Simulation summary

tetragonal zircon BiVO4 in I41/amd, +2.25% uniaxial strain along [001] by LAK → calculated band gap 3.15 eV
Sc4ZrAg in P4/mmm, +1.6% biaxial strain in the (001) plane by r²SCAN → strain normal to the (001) plane -1.879 %
vanadium monotelluride in Cmcm by AM05 → formation energy -0.12 eV/atom
As1 Ga2 In2 Sb3 in P4mm by HSE06 → density of states within about 0.2 eV of the Fermi level 0.421 states/eV per atom
Fe3Cu2 in P-3m1 by GGA-PBEsol → volume 12.7 Å³/atom
Al2 O1 Ti6 in P-3m1 by MACE-MPA-0 (machine-learned potential) (remark: doubtful: the cell is unstable against strain in DFT) → elastic constant C44 81.48 GPa, Poisson's ratio (Hill average) 0.298, longitudinal speed of sound in a polycrystal 7.589 km/s, transverse speed of sound in a polycrystal 4.069 km/s, elastic Debye temperature 547.6 K
strontium iron niobate in C2/m, +1.2% uniaxial strain along [010] by SevenNet-0 (machine-learned potential) (remark: not the ground state) → energy relative to the unstrained cell 1.063 meV/atom, uniaxial stress, positive in tension 2.195 GPa
Fe1 Mn1 Sn1 in Pnma by LDA → calculated band gap 0.00 eV